r²SCAN run on reduced-density amorphous InGaZnO₄ (ρ = 5.24 g cm⁻³), O atom (bonded to 1 In, 1 Ga and 1 Zn at 1.83 to 2.04 Å), quenched, defect-free, sample ID 8 (remark: such values missed their lab check; a learned potential made the glass) finished: electric quadrupole coupling constant C_Q of the O-17 nucleus = 6.07 MHz, η (EFG) = 0.22